hexagonal AlN (layered, sheets fixed flat) with an average Y cation-site occupancy of 16.7% and the dopants in successively filled adjacent layers perpendicular to c, variable-cell relaxation to zero stress, Al40Y8N48 supercell by PBEsol (remark: not checked against measurements) → energy relative to the wurtzite phase 193.5 meV per formula unit
clean NiAl(110), surface Al atom (bonded to 6 Ni and 3 Al, and to F and S of the adsorbate; 0.1 Å above the adsorbate-free surface's top heavy atom) beside reacted SF4 (split into S (on Al and Ni), 2 × F (on Al and Ni) and 2 × F (on Al)), adsorbate coverage of 1.08 per nm² by RPBE ΔSCF on r²SCAN+rVV10 geometries (remark: its lab check passed, but had no case like this; its calibration, in a metal, may not carry over; other products may be lower) → aluminum 2p3/2 electron binding energy below the Fermi level after calibration against a single experimental peak 73.32 eV
single Mo atom on freestanding monolayer h-BN with a divacancy by HSE06+rVV10 on r²SCAN+rVV10 geometries (remark: the same calculation in r2SCAN+rVV10 missed its lab check) → binding energy at the most stable site, relative to the free atom (positive = bound) 7.77 eV, energy of the transition state for crossing the sheet, with the free atom as zero -6.56 eV, energy at the global minimum site vs. adatom on the pristine sheet -7.54 eV, transition-state energy for passing through the sheet, relative to an adatom on the pristine sheet -6.33 eV
gas-phase dissociative ionization e⁻ + SnMeF3 → SnMeF2⁺ + F + 2 e⁻ by CCSD(T)//ωB97X-D3(BJ) (remark: not checked against measurements) → 0 K thermochemical limit for the reaction 13.32 eV
Si dangling bond (three C back-bonds) near the nitrided SiO2/4H-SiC(0001) and (000-1) interfaces, 0.7 Å into the 4H-SiC from interface 1, the Si face, (0001), of 4H-SiC against nitrided SiO2, total charge +1, reaction: Si-H + H in a bond of the channel → bare Si + H2 by HSE06 (remark: one path at one site in one model; the bonds that change differ from those named; this method missed its lab check) → activation barrier in the forward direction 0.64 eV, Ea,rev 1.11 eV, reaction energy -0.47 eV
cubic Al2Pd (space group Fm-3m, cubic), structure optimized with r2SCAN by LAK + Boltzmann transport with a constant mean free path (remark: not checked against measurements) → orbital MR (B ⊥ I, Bλ = 100 T nm, three-axis average) 0.44 %, orbital MR (B ⊥ I, Bλ = 1000 T nm, three-axis average) 15 %, orbital Δρ∥/ρ0 averaged over three axes at Bℓ = 100 T·nm 0.27 %, orbital Δρ∥/ρ0 averaged over three axes at Bℓ = 1000 T·nm 8.7 %
gaseous PdO(OH)⁻, triplet, anion of: hydroxooxopalladium by ωB97X-D3(BJ) → Hirshfeld charge q(Pd) 0.17 e, Hirshfeld charge q of the O atom bonded only to the central Pd -0.59 e, q_Hirshfeld(OH) -0.58 e, unpaired spin population on palladium from Hirshfeld analysis 0.97, Hirshfeld spin population on the terminal O atom bonded to the central Pd 0.93, Hirshfeld spin population on the hydroxo ligand 0.10
N on O's site in amorphous Ga-Zn oxide (Ga:Zn = 1:2), at an O site originally bonded to Ga at 1.87 Å, Zn at 1.99 Å, Zn at 2.20 Å, Zn at 2.21 Å by HISS (remark: a learned potential made the glass; not checked against measurements, and a related check on crystals missed; a single hole may be bound too weakly; one site in one model) → effective correlation energy U 0.87 eV